Computed values

## additional bismuth atom in the amorphous Ti47N33O20 matrix, optimized from starting points in the largest free-volume pockets, avg. over sites
PBEsol on r2SCAN geometries results
remark: not checked against measurements; a learned potential made the glass
solution energy relative to bulk Bi: 1.66 eV

## amorphous Ga-Zn oxide (Ga:Zn = 1:1), Zn atom (bonded to 4 O; 3.57 Å from the defect) at interstitial H (charge +1; as a hydroxyl; nearest metals Ga at 2.4 Å, Zn at 2.6 Å, Ga at 3.2 Å, Zn at 3.4 Å and Zn at 3.6 Å)
HSE06 on r2SCAN geometries results
remark: such values missed their lab check; a learned potential made the glass; includes a lasting rearrangement of the glass
C_Q(⁶⁷Zn): 21.9 MHz

## reaction Mo(PF3)* → Mo* + PF3* on Si-terminated hexagonal MoSi2(10-11)
harmonic transition-state theory on RPBE//rev-vdW-DF2 results
remark: only an estimate, as no saddle converged
log10 of the forward rate constant in s⁻¹ at 200 °C: 2.8
log10 of the forward rate constant in s⁻¹ at 300 °C: 4.7
log10 of the forward rate constant in s⁻¹ at 400 °C: 6.0
log10 of the reverse reaction rate per site in s⁻¹ at unit coverages and 300 °C: 9.3

## amorphous Ga-Zn oxide (Ga:Zn = 5:1), Ga atom (bonded to 5 O; to 6 O without the defect; 3.38 Å from the defect) at an O vacancy holding one H (charge +1; as H on metal; the missing O was bonded to 3 Ga; nearest metals Ga at 1.7 Å, Ga at 1.8 Å, Ga at 2.6 Å, Ga at 3.3 Å and Ga at 3.4 Å)
HSE06 on r2SCAN geometries results
remark: such values missed their lab check; a learned potential made the glass; includes a lasting rearrangement of the glass
⁷¹Ga quadrupolar coupling constant C_Q: 24.8 MHz

## amorphous HfO2 with a surface OH density of 6.7 nm⁻², reaction O-ZrCl3* + H2O → O-ZrCl2(OH)* + HCl (co-reactant's ligand exchange; following O-H* + ZrCl4 → O-ZrCl3* + HCl; the grafted Zr is bonded to one O and one OH of the surface), 1.19 nm² supercell
HSE06-D3(BJ)//r2SCAN+rVV10 results
remark: r2SCAN+rVV10 missed its lab check on barriers; a higher saddle may lie on the way; one patch of a glass that a learned potential made; the barrier may be largely the molecule's release from another site; the saddle may be that of another motion
Ea (from the adsorbed state): 1.13 eV
ΔE‡ relative to separated reactants: 0.16 eV
reverse activation barrier Ea,r with respect to the adsorbed products: 0.15 eV
overall energy barrier including desorption (largest rise from any state to a subsequent one): 1.42 eV

## SiH2Cl2 on cubic (zinc-blende) ZnS(110) precovered with one H2S per top Zn site, of which one third is dissociated as SH + H, intact molecule, surface coverage 0.82 nm^-2
r2SCAN+rVV10 results
Q_Bader(adsorbate), net: -0.02 e
VL shift upon adsorption: 0.14 eV

## H interstitial in amorphous In-W-O (In:W = 5:1), 165-atom cell, configuration 2
HSE06 (relaxed in HSE06) + transition-state theory with r2SCAN prefactors results
remark: a learned potential made the glass; the activation energy is too high, to judge by measurements on In-Ga-Zn oxides
common logarithm of the defect's diffusion coefficient in cm² s⁻¹, charge state +1, 100 °C: -23.4
common logarithm of the defect's diffusion coefficient in cm² s⁻¹, charge state +1, 200 °C: -18.6
common logarithm of the defect's diffusion coefficient in cm² s⁻¹, charge state +1, 300 °C: -15.5
common logarithm of the defect's diffusion coefficient in cm² s⁻¹, charge state +1, 400 °C: -13.3

## amorphous-phase ZnSnO3, reaction Zn-O + NH3 → Zn-NH2 + H-O of one molecule with one Zn-O bond, at a single typical bond 2.1 Å long, where the attacked zinc has 6 Zn–O bonds and the leaving oxygen has 3 O–Zn and 1 O–Sn bonds, the reacting one at 89°, 107° and 148° to the others
r2SCAN on r2SCAN+rVV10 geometries results
remark: barely checked against measurements; a learned potential made the glass; other bonds change too; probably about 0.2 eV too low, to judge by coupled cluster on molecules; the search is unsure in glasses with a metal; includes the molecule's move from another atom, where it may react more easily
activation energy Ea from the lowest-energy pre-reaction state at the bond: 0.55 eV

## a rearranged form of bare monoclinic ZrO2(001), after adsorbing 8.4 HF per nm², 1.07 nm² cell
r2SCAN+rVV10 results
remark: a rebuilt layer, which a real surface needn't reach
⟨q_Bader⟩ before modification, surface O sites taking up 1 added H: -1.24 e
mean net atomic charge (Bader) after modification, surface O with 1 added H neighbours: -1.27 e
mean interatomic distance, prior to modification, along the O–Zr back bonds that stay intact, for surface O binding 1 added H: 1.968 Å
final mean length of surviving O–Zr back bonds at surface O coordinated by 1 added H: 2.108 Å

## hydrogen-terminated silicon (100)-(2×1) with singly capped dimer atoms and 3.4 × 10¹⁴ cm⁻² of bromine in place of hydrogen, recoil ejection of SiBr from the surface, single trajectory, recoil energy 19.03 eV, whole SiBr group kicked along the outward surface normal, 3 Si–Si bonds to the surface, group's Si atom 2.07 Å below the topmost atom, 1.18 nm² cell, 0 K
r2SCAN molecular dynamics results
attractive force drawing SiBr back to the surface after 72.38 fs: 1.54 eV/Å
attractive force drawing SiBr back to the surface after 84.34 fs: 1.27 eV/Å
attractive force drawing SiBr back to the surface after 96.88 fs: 0.89 eV/Å
attractive force drawing SiBr back to the surface after 109.93 fs: 0.50 eV/Å
attractive force drawing SiBr back to the surface after 123.13 fs: 0.19 eV/Å

## amorphous Si2N2O, reaction Si-N + HCl → Si-Cl + H-N of one molecule with one Si-N bond, at one 1.73 Å bond picked for a low transition state, with the attacked Si bonded to 1 O and 3 N, and the leaving N to 3 Si at angles of 93° and 156° to the bond
rev-vdW-DF2 on r2SCAN+rVV10 geometries results
remark: barely checked against measurements; a learned potential made the glass; probably about 0.2 eV too low, to judge by coupled cluster on molecules; the attacked bond doesn't fully break; a higher saddle may lie on the way
saddle-point energy (isolated molecule + pristine glass taken as zero): 0.95 eV
activation energy Ea from the lowest-energy pre-reaction state at the bond: 0.62 eV

## initially clean Rh(111) after adsorption of 4.0 Br atoms per nm², reaction 1/2 Br2(g) → Br(surface), 0.75 nm² surface cell
r2SCAN+rVV10 results
remark: this method missed its lab check; r2SCAN+rVV10's magnetism here may be an artefact
ΔEr averaged over coverage from 0 to this value: -2.41 eV
average reaction energy from 1.3 per nm² to this coverage: -2.40 eV

## gaseous Htfac, name: trifluoroacetylacetone (enol)
G0W0@ωB97X-D3(BJ)//ωB97X-D3(BJ) results
EB of occupied level 7 (numbered from the HOMO, degenerate levels grouped): 15.1 eV
EB of occupied level 8 (numbered from the HOMO, degenerate levels grouped): 15.5 eV
EB of occupied level 9 (numbered from the HOMO, degenerate levels grouped): 15.8 eV
EB of occupied level 10 (numbered from the HOMO, degenerate levels grouped): 16.1 eV
EB of occupied level 11 (numbered from the HOMO, degenerate levels grouped): 17.0 eV
EB of occupied level 12 (numbered from the HOMO, degenerate levels grouped): 17.0 eV

## bond-breaking step CH3CH2I* → CH2CH2I* + H* on iodine-precovered ruthenium (0001), 4.9 I nm⁻², surface cell area 1.02 nm²
harmonic transition-state theory on rev-vdW-DF2 results
remark: this method missed its lab check on clean surfaces' barriers; an adsorbed state may be short-lived
log10 of the reverse reaction rate per site in s⁻¹ at unit coverages and 300 °C: 8.1

## a shorted capacitor of wurtzite AlN (0001) between Pt(111) electrodes, 8 cation planes thick, fcc Pt strained to fit the film, abrupt single-domain model, with 1/3 N removed for each outermost cation at its top interface, polarized toward the top interface
TASK on r2SCAN+rVV10 geometries results
remark: not checked against measurements; an electrode reconstructed; an electrode reconstructed in the reference capacitor
top-interface CBO shift from the stoichiometric-interface value: -2.44 eV

## gaseous SiCl2(py), name: dichloro(pyridine)silicon
binary-encounter-Bethe (BEB) theory on Hartree-Fock orbitals with an ωB97M-V threshold results
remark: this method missed its lab check
peak electron-impact TICS: 21.2 Å²

## decomposition of surface-bound NiCl2 to surface-bound NiCl and chlorine adatom on Ni(111)
RPBE//rev-vdW-DF2 results
forward activation barrier from the adsorbed reactant: 0.31 eV
apparent activation energy relative to the gas-phase reactant: -1.53 eV

## AlN (aluminium nitride), defect pair of a Li substitutional on Al and a C substitutional on N, charge 0, spin 1/2, about Cs symmetry, nucleus: Al with 3 N at 1.84 to 2.01 Å, 1 C at 1.90 Å and 2 Al at 2.53 Å, 1.9 Å from the atom with the most spin
r2SCAN on HSE06 geometries results
remark: this charge is never the stable one
e²qQ/h of ²⁷Al: 17.0 MHz
integrated spin magnetization in the atom's Voronoi volume: 0.002 electrons

## cubic RhAl (rhodium aluminide) in Pm-3m, tensile axis ∥ [100], all other σij = 0
RPBE results
true stress at 1% elongation: 1.86 GPa
true stress at 2.5% elongation: 3.56 GPa
true stress at 5% elongation: 5.45 GPa
true stress at 7.5% elongation: 8.03 GPa
true stress at 10% elongation: 10.4 GPa
true stress at 12.5% elongation: 12.6 GPa

## (100)-oriented NiO with a clean surface, reaction NiCl2(CO)2* + 2 H* (on O) → Ni vacancy holding 2 H + NiCl2(CO)2(g) at a top Ni atom (originally bonded to 5 O), 1.38 nm² surface cell
r2SCAN+rVV10 results
remark: not checked against measurements; a state may be metastable; another spin state is close in energy; electrons also move or pair
E_des of the etch product: 2.55 eV

## cubic ZrN (zirconium(III) nitride) in Fm-3m, uniaxial tension along [100] superimposed on a constant hydrostatic pressure of 4 GPa, other stress components relaxed, stress and strain relative to the hydrostatic state
DFT (PBEsol) results
true stress at 1% elongation: 5.38 GPa
true stress at 2.5% elongation: 12.5 GPa
true stress at 5% elongation: 22.0 GPa
true stress at 7.5% elongation: 28.9 GPa

## silicon nitride wet-etch step in which H2O cleaves the Si-N bond of the model cluster SiF3-NHSiH3 in aqueous solution, competing associative path, not the lowest found, 2 extra explicit waters, pure water
ωB97M-V/C-PCM//B3LYP-D4 results
remark: this method missed its lab check; rough, as a constrained structure stands in for a saddle; ωB97M-V's Si-N barriers are far below those from measured etch rates
ΔG‡(25 °C, largest rise from reactants or any earlier minimum): 51.5 kJ/mol

## HfSiO4 in I41/amd, Pt on Si's site
DD-RSH-CAM results
remark: spin-orbit coupling matters here, and is left out; less sure for a partly filled d or f shell; a charge may not be stable
transition level ε(3-/2-) measured from the VBM: 6.30 eV
transition level ε(3-/2-) measured down from the CBM: 2.59 eV
transition level ε(4-/3-) measured from the VBM: 6.46 eV
transition level ε(4-/3-) measured down from the CBM: 2.43 eV

## cubic yttrium sesquioxide in Ia-3, Ge substitutional on Y, 6-fold O-coordinated Y site, mean distance 2.28 Å, total magnetic moment 0 μB for q = -1 and 1 μB for q = -2, metastable configuration for q = -1
HISS results
remark: from an extrapolated curve; such values missed their lab check
relaxation energy in charge state -2, from the equilibrium geometry of charge state -1: 1.74 eV

## Ge (germanium), substitutional Na impurity, charge state -3, Na relaxed off-center, resembling an interstitial–vacancy pair, free-carrier scattering neglected
r2SCAN + T-matrix and Boltzmann transport results
remark: this method missed its lab check on dopants that give free carriers; rough, as it's largely extrapolated to long waves; rough, as an atom is too loosely held to be harmonic
300 K lattice thermal conductivity at a defect density of 1E21 cm-3: 7.83 W/m·K

## cubic AlMo3 in Pm-3n, vacancy-mediated migration of Mg, Mo-site species + V_Mo pair, chemical-potential range cut off by elemental precipitation or spontaneous vacancies, stability against other compounds not imposed
PBEsol on r2SCAN geometries results
remark: the same calculation in r2SCAN missed its lab check; an upper bound; diffusion in real samples may be far faster
Mo-rich activation energy for diffusion via equilibrium vacancies: 6.09 eV
Al-rich activation energy for diffusion via equilibrium vacancies: 5.77 eV

## amorphous In-Ga oxide (In:Ga = 2:1), In atom (bonded to 6 O at 2.11 to 2.52 Å), defect-free, quenched sample 6
LAK on r2SCAN geometries results
remark: such values missed their lab check, which had only other elements; a learned potential made the glass
C_Q (e²qQ/h) of ¹¹⁵In: 200 MHz

## the aqueous cleavage of the Si-N bond of Si(OSi(OH)3)(OH)2-NHSiH3 (a cluster model of nitride with silica on it) by two HF, 3 further explicit waters, etchant at 1 mol/L, its parts already together, associative path
LC-ωPBE-D3(BJ)/SMD//B3LYP-D4 results
remark: this method missed its lab check; ωB97M-V's Si-N barriers are far below those from measured etch rates
ΔG‡(25 °C, largest rise from reactants or any earlier minimum): 35.0 kJ/mol
log10(k_Eyring/s⁻¹) per bond at 25 °C with 1 mol/L pre-associated etchant: 6.7

## gas-phase reaction Ir(iPr-amd)(chd) + NH3 → Ir(NH2)(chd) + HiPr-amd, chd: 1,3-cyclohexadiene, iPr-amd: N,N'-diisopropylacetamidinato
transition-state theory on ωB97M(2)//ωB97M-V results
remark: not checked against measurements; the saddle lies below the separated products; the barrier from the reactants' complex may be much higher
log10(k_obs/s⁻¹) under pseudo-first-order conditions, 100 Pa co-reactant, 200 °C: -2.8
log10(k_obs/s⁻¹) under pseudo-first-order conditions, 100 Pa co-reactant, 300 °C: -1.1
log10(k_obs/s⁻¹) under pseudo-first-order conditions, 100 Pa co-reactant, 400 °C: -0.7

## aqueous-phase conversion of [TiO(OH)4]²⁻ to [TiO(C2H4O2)(OH)2]²⁻ with uptake of one C2H6O2 and release of 2 H2O, ligand, in any protonation state: ethylene glycol
ωB97M-V/SMD//B3LYP-D4 with 12 explicit outer waters results
remark: not checked against measurements, and ωB97M-V/SMD's mean absolute error on binding constants is 2.5 log units
log10(Keq) at T = 25 °C: 4.2
standard-state reaction Gibbs free energy (25 °C): -23.7 kJ/mol

## Al diffusion along the coincidence interface of Ru(0001) with N-terminated TiN(111), near-coincidence 16:13 cell, rotated through 13.9°, TiN layer under 0.3% and 0.3% in-plane strain
DFT (PBEsol) results
remark: the same calculation in r2SCAN missed its lab check; an idealized interface
Em of the Al–vacancy complex on Ru sites, ∥ [2-1-10]: 2.64 eV
Em of the Al–vacancy complex on Ru sites, ∥ [01-10]: 2.64 eV

## amorphous In-Zn oxide (In:Zn = 1:2), Zn atom (bonded to 4 O; 2.02 Å from the defect) at an O vacancy (charge +2; the missing O was bonded to 4 Zn; nearest metals Zn at 2.0 Å, Zn at 2.4 Å, Zn at 2.8 Å, Zn at 2.8 Å and Zn at 3.1 Å)
DFT (r2SCAN) results
remark: not checked against measurements; a learned potential made the glass; includes a lasting rearrangement of the glass; without the cell's charged background, about 0.2 eV higher per unit of positive charge; with the core hole its sign may differ
Zn 1s XPS binding energy shift (initial-state approximation) referenced to the mean of all Zn sites in the defect-free film: 0.45 eV
initial-state zinc 1s core-electron binding energy minus that of the same atom without the defect: 0.35 eV